C on N's site in a stack of monoclinic HfO₂(010) between TiN(001) electrodes with 3.7 more O per nm² (interface 1, electrode-side interfacial plane, coordination 5 Ti, 9.4×10^13 cm^-2) was studied in r²SCAN (remark: one site in one model), where its length of the C atom's shortest bond, to Ti equals 2.08 Å and its Bader charge of the C atom equals -1.74 e.